First-principles data

DFT-PBEsol gives Na3SiH7 in P4/mbm a formation energy of -0.1 eV per atom.